Calculated properties

Ba2 O5 Y2 (No. 14); SevenNet-l3i5 (machine-learned potential) (remark: doubtful: the cell's symmetry or starting geometry may have kept it from a lower structure); formation energy from the elements -2.92 eV atom⁻¹
Se7 Te1 V1 W3 (No. 156); HSE06+D3(BJ); formation energy from the elements -0.62 eV atom⁻¹
Pd5 S1 (No. 12); HSE06; formation energy from the elements -0.16 eV atom⁻¹
Mg8SeTe7 (Pmm2); MACE-MPA-0 (machine-learned potential); formation energy from the elements -0.94 eV atom⁻¹
Mn1 S1 Te1 (No. 216); vdW-DF-cx; formation energy from the elements -0.65 eV atom⁻¹
Al5 Cu2 Ir2 Ni1 (No. 8); PBEsol; formation energy from the elements -0.51 eV atom⁻¹
LiRhNiGa (F-43m); LDA; formation energy from the elements -0.49 eV atom⁻¹
W3SSe5 (Cm); rev-vdW-DF2; formation energy from the elements -0.44 eV atom⁻¹
Bi3 Hg3 Se1 Te5 (No. 8); r2SCAN; formation energy from the elements -0.17 eV atom⁻¹
Ba3 Ge3 Pb2 Si1 Sr3 (No. 5); GAM; formation energy from the elements -0.17 eV atom⁻¹
Mo2Ir3Ni3 (P-6m2); PBEsol; formation energy from the elements -0.22 eV atom⁻¹
Ca1 Nb2 O8 Zr1 (No. 119); SCAN+rVV10 (remark: doubtful: it includes the strain energy of another functional's geometry); formation energy from the elements -3.23 eV atom⁻¹
MgPb2Sn2S5 (R3m); r2SCAN; formation energy from the elements -0.72 eV atom⁻¹
Cs2SrClI3 (Immm); PBEsol; formation energy from the elements -1.91 eV atom⁻¹
In1 Sb1 Se2 (No. 123); PBEsol; formation energy from the elements -0.28 eV atom⁻¹
Pt3 Sn1 Te8 (No. 10); SCAN (remark: doubtful: it includes the strain energy of another functional's geometry); formation energy from the elements -0.41 eV atom⁻¹
Cd1 S3 Se2 Zn4 (No. 160); PBEsol; formation energy from the elements -0.47 eV atom⁻¹
Nb1 Ru1 Si1 (No. 189); PBEsol; formation energy from the elements -0.69 eV atom⁻¹
Mg1 S3 Zn2 (No. 20); LDA (remark: doubtful: it includes the strain energy of another functional's geometry); formation energy from the elements -1.09 eV atom⁻¹
Pb3 S8 Sn3 Zn2 (No. 8); r2SCAN (remark: doubtful: it includes the strain energy of another functional's geometry); formation energy from the elements -0.52 eV atom⁻¹
Bi2 Mn2 Ra1 (No. 139); PBEsol (remark: not the ground state); formation energy from the elements -0.01 eV atom⁻¹
Fe1 V6 W1 (No. 38); HSE06; formation energy from the elements 0.06 eV atom⁻¹
HfTaSnS6 (Cm); rev-vdW-DF2; formation energy from the elements -1.10 eV atom⁻¹
C2 Ca1 F6 O6 S2 (No. 148); PBEsol+D3(BJ) (remark: doubtful: it includes the strain energy of another functional's geometry); formation energy from the elements -1.84 eV atom⁻¹